Cd₅In₃ (P3m1) by DFT (PBE) => D(E) averaged from about 0.2 eV below to about 0.2 eV above E_F 0.396 states/eV per atom
FeI2, sheet, +2% biaxial strain in its plane by DFT (r2SCAN) (remark: not the ground state) => D(E) averaged from about 0.2 eV below to about 0.2 eV above E_F 1.039 states/eV per atom, spin polarization near the Fermi level -100 %, largest atomic spin magnetic moment 3.530 μB, E_strain 5.540 meV/atom, avg. in-plane σ_2D (tension > 0) 0.903 N/m
NiAgIn₃ (P3m1) by LAK => D(E) averaged from about 0.2 eV below to about 0.2 eV above E_F 0.236 states/eV per atom
CuSnO₂ (P4mm), -0.5% biaxial strain in the (001) plane by rev-vdW-DF2 (remark: doubtful) => D(E) averaged from about 0.2 eV below to about 0.2 eV above E_F 0.325 states/eV per atom, Fermi-surface average of v_F 4.005 10⁵ m/s